First-principles data

Ca4Rh3C5 (C2/m) | r2SCAN | absorption cross section per unit volume of a small sphere in water from 400 to 700 nm: 20 μm²/μm³ | absorption cross section per unit volume of a small sphere in water from 700 to 1350 nm: 6.2 μm²/μm³
Rh3Ir2Pt3 (Immm) | r2SCAN | absorption cross section per unit volume of a small sphere in water from 400 to 700 nm: 7.5 μm²/μm³ | absorption cross section per unit volume of a small sphere in water from 700 to 1350 nm: 1.5 μm²/μm³
Zr2FeCo (P4/mmm) | r2SCAN | absorption cross section per unit volume of a small sphere in water from 400 to 700 nm: 11 μm²/μm³ | absorption cross section per unit volume of a small sphere in water from 700 to 1350 nm: 6.0 μm²/μm³
LaMgRhGe2 (I-4m2) | r2SCAN | absorption cross section per unit volume of a small sphere in water from 400 to 700 nm: 17 μm²/μm³ | absorption cross section per unit volume of a small sphere in water from 700 to 1350 nm: 6.5 μm²/μm³
AcTcPO (P4/nmm) | r2SCAN | absorption cross section per unit volume of a small sphere in water from 400 to 700 nm: 13 μm²/μm³ | absorption cross section per unit volume of a small sphere in water from 700 to 1350 nm: 9.7 μm²/μm³
Sr2Cu4InSn3 (P-4m2) | r2SCAN | absorption cross section per unit volume of a small sphere in water from 400 to 700 nm: 25 μm²/μm³ | absorption cross section per unit volume of a small sphere in water from 700 to 1350 nm: 6.0 μm²/μm³
Pt2Cu5 (C2/c) | r2SCAN | absorption cross section per unit volume of a small sphere in water from 400 to 700 nm: 18 μm²/μm³ | absorption cross section per unit volume of a small sphere in water from 700 to 1350 nm: 4.0 μm²/μm³
Sr2Pt4Al3Ge (P-4m2) | r2SCAN | absorption cross section per unit volume of a small sphere in water from 400 to 700 nm: 28 μm²/μm³ | absorption cross section per unit volume of a small sphere in water from 700 to 1350 nm: 5.0 μm²/μm³
NdRhSn (P-62m) | r2SCAN | absorption cross section per unit volume of a small sphere in water from 400 to 700 nm: 12 μm²/μm³ | absorption cross section per unit volume of a small sphere in water from 700 to 1350 nm: 5.8 μm²/μm³
Ta2PdSe4S2 (C2/m) | r2SCAN+rVV10 | absorption cross section per unit volume of a small sphere in water from 400 to 700 nm: 9.5 μm²/μm³ | absorption cross section per unit volume of a small sphere in water from 700 to 1350 nm: 4.6 μm²/μm³
Hf5Ru4Cu (P4/mmm) | r2SCAN | absorption cross section per unit volume of a small sphere in water from 400 to 700 nm: 12 μm²/μm³ | absorption cross section per unit volume of a small sphere in water from 700 to 1350 nm: 4.8 μm²/μm³
ZrRu2Zn (P4/mmm) | r2SCAN | absorption cross section per unit volume of a small sphere in water from 400 to 700 nm: 11 μm²/μm³ | absorption cross section per unit volume of a small sphere in water from 700 to 1350 nm: 7.0 μm²/μm³
Th2RuPt3Si4 (P-4m2) | r2SCAN | absorption cross section per unit volume of a small sphere in water from 400 to 700 nm: 12 μm²/μm³ | absorption cross section per unit volume of a small sphere in water from 700 to 1350 nm: 4.8 μm²/μm³
TbAl4 (Imma) | r2SCAN | absorption cross section per unit volume of a small sphere in water from 400 to 700 nm: 8.9 μm²/μm³ | absorption cross section per unit volume of a small sphere in water from 700 to 1350 nm: 3.2 μm²/μm³
Ca2Au6In (P-3m1) | r2SCAN | absorption cross section per unit volume of a small sphere in water from 400 to 700 nm: 26 μm²/μm³ | absorption cross section per unit volume of a small sphere in water from 700 to 1350 nm: 3.3 μm²/μm³
Sr4Mg3Zn2 (C2/m) | r2SCAN | absorption cross section per unit volume of a small sphere in water from 400 to 700 nm: 36 μm²/μm³ | absorption cross section per unit volume of a small sphere in water from 700 to 1350 nm: 4.8 μm²/μm³
Ta5WMo4 (P4/mmm) | r2SCAN | absorption cross section per unit volume of a small sphere in water from 400 to 700 nm: 14 μm²/μm³ | absorption cross section per unit volume of a small sphere in water from 700 to 1350 nm: 4.2 μm²/μm³
ZrRuRhPt (Pmmm) | r2SCAN | absorption cross section per unit volume of a small sphere in water from 400 to 700 nm: 10 μm²/μm³ | absorption cross section per unit volume of a small sphere in water from 700 to 1350 nm: 3.8 μm²/μm³
Mn2TiGa (Fm-3m) | r2SCAN | absorption cross section per unit volume of a small sphere in water from 400 to 700 nm: 18 μm²/μm³ | absorption cross section per unit volume of a small sphere in water from 700 to 1350 nm: 6.0 μm²/μm³
Pd4SbP (Cmc21) | r2SCAN | absorption cross section per unit volume of a small sphere in water from 400 to 700 nm: 18 μm²/μm³ | absorption cross section per unit volume of a small sphere in water from 700 to 1350 nm: 5.0 μm²/μm³
AgCu2SiS4 (I-42m) | r2SCAN | absorption cross section per unit volume of a small sphere in water from 400 to 700 nm: 1.4 μm²/μm³ | absorption cross section per unit volume of a small sphere in water from 700 to 1350 nm: 17 μm²/μm³
BiSn2S4 (R-3m) | r2SCAN+rVV10 | absorption cross section per unit volume of a small sphere in water from 400 to 700 nm: 8.9 μm²/μm³ | absorption cross section per unit volume of a small sphere in water from 700 to 1350 nm: 4.3 μm²/μm³
MnIrAl2 (I4/mmm) | r2SCAN | absorption cross section per unit volume of a small sphere in water from 400 to 700 nm: 15 μm²/μm³ | absorption cross section per unit volume of a small sphere in water from 700 to 1350 nm: 5.3 μm²/μm³
CaMnIn5 (P4/mmm) | r2SCAN | absorption cross section per unit volume of a small sphere in water from 400 to 700 nm: 12 μm²/μm³ | absorption cross section per unit volume of a small sphere in water from 700 to 1350 nm: 3.5 μm²/μm³
CuAl7 (Fm-3m) | r2SCAN | absorption cross section per unit volume of a small sphere in water from 400 to 700 nm: 4.5 μm²/μm³ | absorption cross section per unit volume of a small sphere in water from 700 to 1350 nm: 1.1 μm²/μm³
YZnAlGe2 (P3m1) | r2SCAN | absorption cross section per unit volume of a small sphere in water from 400 to 700 nm: 8.6 μm²/μm³ | absorption cross section per unit volume of a small sphere in water from 700 to 1350 nm: 3.4 μm²/μm³
Ta3NbS8 (R-3m) | r2SCAN+rVV10 | absorption cross section per unit volume of a small sphere in water from 400 to 700 nm: 26 μm²/μm³ | absorption cross section per unit volume of a small sphere in water from 700 to 1350 nm: 7.2 μm²/μm³
Nb2MoGa2 (P4/mbm) | r2SCAN | absorption cross section per unit volume of a small sphere in water from 400 to 700 nm: 11 μm²/μm³ | absorption cross section per unit volume of a small sphere in water from 700 to 1350 nm: 4.9 μm²/μm³
CaMn6Ge6 (P6/mmm) | r2SCAN | absorption cross section per unit volume of a small sphere in water from 400 to 700 nm: 14 μm²/μm³ | absorption cross section per unit volume of a small sphere in water from 700 to 1350 nm: 4.7 μm²/μm³
V2FePtN (P4/mmm) | r2SCAN | absorption cross section per unit volume of a small sphere in water from 400 to 700 nm: 14 μm²/μm³ | absorption cross section per unit volume of a small sphere in water from 700 to 1350 nm: 4.7 μm²/μm³
Zr10GeSb6 (P-31m) | r2SCAN | absorption cross section per unit volume of a small sphere in water from 400 to 700 nm: 16 μm²/μm³ | absorption cross section per unit volume of a small sphere in water from 700 to 1350 nm: 5.0 μm²/μm³
ZrNiAl4 (Cmcm) | r2SCAN | absorption cross section per unit volume of a small sphere in water from 400 to 700 nm: 11 μm²/μm³ | absorption cross section per unit volume of a small sphere in water from 700 to 1350 nm: 4.3 μm²/μm³